First-principles data

compound; space group; functional; remark; highest zone-center phonon frequency [cm⁻¹]
Zr₂Hf₂C₃O; #166; MACE-MPA-0 (machine-learned potential); without LO-TO splitting; 643
BeRbSb; #194; PBEsol+D3; without LO-TO splitting; 502
Pd₆S; #166; PET-OMat-S (machine-learned potential); without LO-TO splitting; 228
AlB₄P₃As₂; #160; PET-MAD-S 1.6 (machine-learned potential); without LO-TO splitting; 750
ZnHgCd₂S₄; #8; MACE-MPA-0 (machine-learned potential); without LO-TO splitting; 289
NiCo6Ag; P4/mmm; LDA; without LO-TO splitting; 287
NiHf₄As; #124; SevenNet-0 (machine-learned potential); without LO-TO splitting; 288
GaZn₂Ge; #51; GGA-PBEsol; without LO-TO splitting; 172
Ru₂LaSrSi₂; #99; HSE; without LO-TO splitting; 373
FeY₆As₂; #189; GGA-PBEsol; without LO-TO splitting; 192
Ga₂Ti₆Se; #225; HSE; without LO-TO splitting; 403
CdCsP₃O₆; #146; GGA-PBEsol; without LO-TO splitting; 1066
BiY₂N₂; #139; HSE; without LO-TO splitting; 564
Pt₇Zr₂; #12; EAM (force field); without LO-TO splitting; 190
SrAg3; Pmmn; GGA-PBEsol; without LO-TO splitting; 171
PtN₂O₂; #166; MACE-MPA-0+D3(BJ) (machine-learned potential); "doubtful: it relaxed to a cell whose proportions differ from the given one's by over 8%; without LO-TO splitting"; 2485